DFT results

Q: What does r²SCAN give for Co2Ni6Be3ZnSi4 (space group F-43m, #216)?
A: The shear modulus of elasticity is 78 GPa and the E is 209 GPa.